Computed values

We ran r2SCAN+D3(BJ) on a 2D sheet of BiScSe2Te and found that its softest optical mode frequency at q = 0 (negative if unstable) is 43.43 cm⁻¹.

When cubic AgBa2Sb (#225) is calculated with r2SCAN, the softest optical mode frequency at q = 0 (negative if unstable) is 58.20 cm⁻¹.

We ran vdW-DF2 on orthorhombic GaIn2As3 (#44) (+6.75% shear strain between [001] and [100]) and found that its softest optical mode frequency at q = 0 (negative if unstable) is 46.90 cm⁻¹.

When hexagonal Li6CTe (#187) is calculated with PET-OMat-S (machine-learned potential), the softest optical mode frequency at q = 0 (negative if unstable) is -95.29 cm⁻¹.

We ran LDA on trigonal Mo2SSe2Te (#156) (+0.5% biaxial strain in the (0001) plane) and found that its softest optical mode frequency at q = 0 (negative if unstable) is 27.98 cm⁻¹.

We ran PET-OMAD-S (machine-learned potential) on Hg2ZnS2Se (I-4m2) and found that its softest optical mode frequency at q = 0 (negative if unstable) is 18.01 cm⁻¹.

We ran SevenNet-l3i5 (machine-learned potential) on rhombohedral HfTi2PbO6 (#155) and found that its softest optical mode frequency at q = 0 (negative if unstable) is -199.1 cm⁻¹.

We ran r2SCAN on cubic Zn3Au (#221) and found that its softest optical mode frequency at q = 0 (negative if unstable) is 79.36 cm⁻¹.

When hexagonal GaBNP (#187) is calculated with PBE+D3(BJ), the softest optical mode frequency at q = 0 (negative if unstable) is 26.19 cm⁻¹.

We ran r2SCAN on B27 titanium monosilicide (+3% uniaxial strain along [010], other dimensions held) and found that its softest optical mode frequency at q = 0 (negative if unstable) is 172.5 cm⁻¹.

We ran PET-MAD-S 1.6 (machine-learned potential) on tetragonal HfTiCN (#123) and found that its softest optical mode frequency at q = 0 (negative if unstable) is 197.4 cm⁻¹.

When orthorhombic Ti2SnPb3O9 (#65) is calculated with SevenNet-l3i5+D3(BJ) (machine-learned potential), the softest optical mode frequency at q = 0 (negative if unstable) is -143.5 cm⁻¹.

When rhombohedral InAlGaScO6 (#146) is calculated with SevenNet-0+D3(BJ) (machine-learned potential), the softest optical mode frequency at q = 0 (negative if unstable) is 146.9 cm⁻¹.

When AgAlTe2 (P-3m1) (+3% biaxial strain in the (0001) plane) is calculated with PET-OMat-S (machine-learned potential), the softest optical mode frequency at q = 0 (negative if unstable) is 45.72 cm⁻¹.

We ran PBEsol on hexagonal Sr2KAsI2 (#187) (on the lattice of RbSr2AsI2) and found that its softest optical mode frequency at q = 0 (negative if unstable) is 40.15 cm⁻¹.

When trigonal NbSi5C3Ge3 (#156) is calculated with PET-OMat-S (machine-learned potential), the softest optical mode frequency at q = 0 (negative if unstable) is -86.50 cm⁻¹.

When Li6SiMoO8 (Pm) is calculated with PET-OMAD-S (machine-learned potential), the softest optical mode frequency at q = 0 (negative if unstable) is 131.9 cm⁻¹.

We ran LDA on hexagonal Hg2La (#191) (-3% biaxial strain in the (0001) plane) and found that its softest optical mode frequency at q = 0 (negative if unstable) is 47.77 cm⁻¹.

When Pb2SiO4 (I4/mmm) is calculated with PBE, the softest optical mode frequency at q = 0 (negative if unstable) is -85.93 cm⁻¹.

We ran PBE on rutile hafnium dioxide (-2% biaxial strain in the (001) plane) and found that its softest optical mode frequency at q = 0 (negative if unstable) is 92.49 cm⁻¹ and its direction-averaged optical dielectric constant is 4.675. In experiments on unstrained HfO2 (phase not stated), the electronic permittivity is 4 (from refractive index squared).

When trigonal Ge3Si (#156) (+1.2% biaxial strain in the (0001) plane) is calculated with GFN1-xTB (tight binding), the softest optical mode frequency at q = 0 (negative if unstable) is 45.86 cm⁻¹.

When trigonal Si2GeSn (#156) (-2.25% uniaxial strain along [1-100]) is calculated with GFN1-xTB (tight binding), the softest optical mode frequency at q = 0 (negative if unstable) is 48.70 cm⁻¹.

We ran SevenNet-l3i5 (machine-learned potential) on orthorhombic NbZr4O10 (#71) and found that its softest optical mode frequency at q = 0 (negative if unstable) is -159.1 cm⁻¹.

We ran PET-MAD-S 1.6 (machine-learned potential) on HfNbN2 (P-6m2) and found that its softest optical mode frequency at q = 0 (negative if unstable) is 156.2 cm⁻¹.